First-principles data

Within GLLB-SC, a sheet of hexagonal BN in P-6m2 (N = 2 layers) is found to have an electron effective mass of 0.54 m₀. Within PBE+D3(BJ), hexagonal GaBNAs in P-6m2 (remark: doubtful) is found to have a mean high-frequency relative permittivity of 12.59 and an isotropically averaged refractive index n(λ → ∞) of 3.548. Within RPBE, the hexagonal Mn3Ir(10-10) surface in P63/mmc (8.9 Å thin film) (remark: doubtful) is found to have a surface energy σ of 2.5 J/m^2. Within WC, CsTlSnCl6 in F-43m (remark: doubtful) is found to have a m_h* (harmonic average over directions) of 1.515 m₀. BPC2 in P2221 was studied in PET-OMat-S (machine-learned potential), where its arithmetic mean of the Voigt and Reuss shear moduli equals 247.3 GPa and its modulus of elasticity (Hill average) equals 554.4 GPa. the hexagonal CdPb(11-20) surface in P-6m2 (5.1 Å thin film) was studied in PW91, where its surface energy σ equals 0.4 J/m^2. the monoclinic GaAl2As2P(0 1 0) surface in Cm (4.0 Å thin film) was studied in MS2, where its theoretical energy gap equals 2.2 eV. Sn4Ge2HfSiO16 in Fmmm was studied in HSE06@PBE, where its theoretical energy gap equals 3.2 eV.